DFT results

HSE06 predicts that a Zr_Au center in AuPd2 [I4/mmm, no. 139] (1 out of 9) (remark: doubtful) has a substitution energy of -4.32 eV. optB86b-vdW gives an Au_Pd center (site 1 of 2) in Pd3Hf5 [P4/mmm, no. 123] (1 out of 12) (remark: doubtful: it includes the strain energy of another functional's geometry) a substitution energy of 0.34 eV. PBEsol predicts that a La_Eu center in EuHCl (europium hydride chloride) [P4/nmm, no. 129] (1 out of 8) has a substitution energy of 0.83 eV. SCAN+rVV10 gives an In_Mg center in CuMgCa [Pbcm, no. 57] (1 out of 8) (remark: doubtful: it includes the strain energy of another functional's geometry) a substitution energy of -0.76 eV. HSE06 gives a W_V center in VTi3C2P2 [P3m1, no. 156] (1 out of 4) a substitution energy of 0.66 eV. HSE06 gives a Mn_Ga center in hexagonal GaYO3 [P6_3cm, no. 185] (1 out of 6) a substitution energy of -0.09 eV. r²SCAN+rVV10 predicts that a Te_Se center (next to 1 Ag, 2 Sc and 1 Zr) in ZrAgScSe4 [Imma, no. 74] (1 out of 32) has a substitution energy of 0.90 eV. PET-MAD-S 1.6 (machine-learned potential) predicts that Pb substituting for Ge (site 1 of 3) in Sn2Ge3S2Se3 [Cm] (1 in 9) has a substitution energy of -1.13 eV. PET-OMat-S (machine-learned potential) predicts that Te substituting for S (site 3 of 4) in In5S7 [C2/m] (1 in 21) has a substitution energy of 0.61 eV. HSE06 gives a Fe_Ge center in hexagonal germanium(IV) oxide (1 out of 9) (remark: doubtful: two programs disagree under PBEsol) a substitution energy of 2.43 eV. OFR2 predicts that an O_N center in NiLa2N2 [I4/mmm, no. 139] (1 out of 10) (remark: doubtful: it includes the strain energy of another functional's geometry) has a substitution energy of -2.87 eV. rVV10 predicts that a P_S center (next to 1 Zn) in In2Zn2S5 [R3m, no. 160] (1 out of 20) has a substitution energy of 2.09 eV. PBEsol gives a Nb_Sc center (8-fold site) in InZn2Sc3 [P4/mmm, no. 123] (1 out of 12) a substitution energy of 1.00 eV. r2SCAN predicts that a N_O center (site 4 of 4) in Nb5Ba2O9 [P4/mmm, no. 123] (1 out of 18) has a substitution energy of 2.60 eV. PBEsol gives Ir substituting for Co in UCoGa5 [P4/mmm] (1 in 4) a substitution energy of -0.62 eV. SCAN gives a Mo_Hf center in CdI2-type hafnium(IV) selenide (1 out of 9) (remark: doubtful: it includes the strain energy of another functional's geometry) a substitution energy of 3.94 eV. PBEsol predicts that a Cl_Te center in Hg3Se2Te [Cc, no. 9] (1 out of 6) has a substitution energy of -0.31 eV. PBEsol gives a Cd_Mg center in Zn3LaMg2 [P6/mmm, no. 191] (1 out of 12) a substitution energy of -0.19 eV. MACE-MPA-0 (machine-learned potential) predicts that Y substituting for Ca in CaSO4 [P6422] (1 in 6) has a substitution energy of -0.72 eV. LDA gives a Bi_Sb center (site 2 of 2) in AuSb4Te7 [P-3m1, no. 164] (1 out of 12) (remark: doubtful: it includes the strain energy of another functional's geometry) a substitution energy of -0.20 eV. GAM gives a Mo_Ru center in Al5Ni2CoRu2 [P4/mmm, no. 123] (1 out of 8) (remark: doubtful: it includes the strain energy of another functional's geometry) a substitution energy of 1.72 eV. r²SCAN+D3(BJ)-ATM predicts that a N_O center in La5Si3O [Fmmm, no. 69] (1 out of 4) has a substitution energy of 3.08 eV. PBEsol predicts that P substituting for Ge in Sr4GeTeI2 [P2/m] (1 in 4) has a substitution energy of -1.49 eV. r²SCAN+rVV10 predicts that a Zn_In center in Al3InPAs3 [Pmm2, no. 25] (1 out of 4) has a substitution energy of 0.72 eV.